Simulation summary

[r2SCAN+rVV10] otherwise clean Ge(111)2×2 with adatoms, reaction F* + H* → HF(g) (recombinative desorption) at an adatom and the nearest rest atom (Ge-F and Sn-H), lateral cell area of 1.66 nm²: R(F-H) in the transition-state geometry, new bond = 1.28 Å, d(Sn–H) at the TS (bond cleaved) = 1.91 Å, d(Ge–F) at the TS (bond cleaved) = 2.02 Å, lower bound on the size of the imaginary frequency along the reaction coordinate at the TS = 930 1/cm